At the r2SCAN ΔSCF on HSE06 geometries level, an O atom (bonded to 1 S at 1.62 Å and 2 Al at 1.81 to 1.95 Å; bonded to the added S; 3.8 Å into the amorphous Al2O3 from the interface) at an O vacancy with added S (charge +4; 5.3 Å into the amorphous Al2O3 from the interface) in a stack of a-Al2O3 on a-InGaZnO4 (remark: atoms' shifts narrowly missed their lab check; one small model of the interface; includes a wider rearrangement of the stack; atoms move off their sites; a final state kept from drawing electrons into an empty level) shows an O 1s chemical shift from the average binding energy in the bulk-like region of the amorphous Al2O3 in the absence of the defect of 3.47 eV.

According to HSE06 on r2SCAN geometries, an In atom (bonded to 6 O; 3.46 Å from the defect) at interstitial H (charge -1; as H on metal; nearest metals In at 1.7 Å, In at 2.0 Å, In at 3.0 Å, In at 3.3 Å and In at 3.4 Å) in amorphous InGaO_x (In/Ga = 3/1) (remark: such values missed their lab check, which had only other elements; a learned potential made the glass; usually not the lowest form at this charge) has a ¹¹⁵In quadrupolar coupling constant C_Q of 238 MHz.

At the PBE0-D3(BJ)/SMD//B3LYP-D4 level, the aqueous cleavage of the Si-O bond of Si(CH3)2-O in the ring Si(CH3)2O(SiH2O)3 (a cluster model of a low-k organosilicate) by water (helped by H3PO4) (direct reaction in 1 M etchant without forming an adduct, 3 extra explicit solvent waters) (remark: this method missed its lab check) shows a ΔG of the reactant complex vs. separated reactants (25 °C) of 19.3 kJ/mol, a transition-state free energy relative to infinitely separated reactants at 25 °C (new Si–O bond forms as old Si–O bond breaks, with 2 H transfers) of 104.3 kJ/mol and a relative free energy of the product complex (PC) at 25 °C, with the sum of the isolated reactants set to zero of 25.5 kJ/mol.

According to r2SCAN+rVV10, the point defect As_i in sphalerite ZnTe (remark: a lower state may be missing) has a no. of unpaired e⁻ (charge +1) of 0.0, a no. of unpaired e⁻ (charge 0) of 1 and a no. of unpaired e⁻ (charge -1) of 0.0.

According to r2SCAN-D4/SMD//B3LYP-D4, oxidation of SiH2(SiH3)-H at its Si-H bond by H2O2 with added HCl in aqueous solution (cluster model of Si) (1 mol dm⁻³ preassociated etchant, 3 further water molecules treated explicitly, oxidation in one elementary step) (remark: this method missed its lab check) has a ΔG of the reactant complex vs. separated reactants (25 °C) of 30.3 kJ/mol, a GTS − G_reactants (separated reactants) for forming Si-O and H-O, breaking Si-H and O-O and transferring H, at 25 °C of 88.5 kJ/mol and a relative free energy of the product complex (PC) at 25 °C, with the sum of the isolated reactants set to zero of -401.2 kJ/mol.

According to HISS, the point defect As_O in bixbyite In2O3 (total magnetic moment 0 μB for q = +3 and 1 μB for q = +2, metastable configuration at q = +3) (remark: it has rearranged away from the named sites; one charge is never the lowest (negative U); this method missed its lab check) has a (3+/2+) level relative to the valence band maximum of 2.67 eV and a (3+/2+) level's depth below the conduction band minimum of 0.88 eV.

According to rev-vdW-DF2, the band of the skeletal bend at CH bonded to two C and O (mixed with the rock of CH3 bonded to C; skeletal bend at Hf bonded to two Cl and three O; 2 modes per cell) at the reacting site after the step O-HfCl3* + iPrOH → O-HfCl2(OiPr)* + HCl (earlier: HfCl4 binds at O-H and loses Cl as HCl) on α-cristobalite SiO2(101) surface with 4.9 single silanol groups per nm² (1.6 nm² per periodic cell) (remark: such values missed their lab check in r2SCAN+rVV10; the product may have lower forms) has a mean harmonic wavenumber weighted by IR intensity of 443 cm⁻¹.

At the r²SCAN level, the point defect Zr_i in monoclinic ZrO2 [P2_1/c] (spin-polarized, total moment 1 μB at charge state +1 and 0 μB at charge state 0) (remark: such values missed their lab check) shows a lattice relaxation energy in charge state +1, starting from the relaxed structure of charge state 0 of 0.57 eV, a S (q = +1, from the q = 0 geometry) of 13, an effective vibrational energy ħΩ of the charge +1 state along the +1/0 configuration coordinate of 30 meV, a lattice relaxation energy in charge state 0, starting from the relaxed structure of charge state +1 of 0.52 eV, a S (q = 0, from the q = +1 geometry) of 12 and an effective vibrational energy ħΩ of the charge 0 state along the +1/0 configuration coordinate of 28 meV.

At the binary-encounter-Bethe (BEB) theory on Hartree-Fock orbitals with an ωB97M-V threshold level, gaseous SbMe2(NHtBu) (name: (tert-butylamido)dimethylantimony) (remark: not checked against measurements) shows a Maxwellian-averaged ionization rate coefficient at an electron temperature of 2 eV of 8.6e-16 m³/s, a Maxwellian-averaged ionization rate coefficient at an electron temperature of 3 eV of 5.8e-15 m³/s, a Maxwellian-averaged ionization rate coefficient at an electron temperature of 5 eV of 3.4e-14 m³/s and a Maxwellian-averaged ionization rate coefficient at an electron temperature of 10 eV of 1.7e-13 m³/s.

At the rev-vdW-DF2 level, an adsorbed I atom on the mixed Al–Rh termination of RhAl(110) in the presence of preadsorbed P (7.9 atoms nm⁻²) (slab cell with a surface area of 1.01 nm²) (remark: the layer has a lower arrangement that the search missed; the search may have missed a lower arrangement of the layer) shows a q_ads (Bader) of -0.58 e, an adsorption-induced work function change of 0.29 eV and a highest harmonic vibrational frequency of the adsorbate of 106 cm⁻¹.

According to RPBE//rev-vdW-DF2, the reaction HfCp(NH)* → Hf(Cp)* + NH* on Hf/N-terminated HfN(100) has a forward barrier Ea,fwd, referenced to the adsorbed reactant of 2.12 eV.

According to B3LYP-D4/C-PCM, the first transition state in the aqueous oxidation of the Si-H bond of Si(SiH3)F2-H (a cluster model of silicon) by H2O2 with HCl (3 further explicit waters, etchant at 1 mol/L, its parts already together, multistep oxidation; at this point: Si-O forms and H transfer) has a Si(central)–H(leaving) bond length of 1.480 Å, an abs(ν_imag) of 434 cm⁻¹, a forming Si–O bond distance of 1.975 Å and an angle between the forming bond and the leaving-group bond of 80 deg.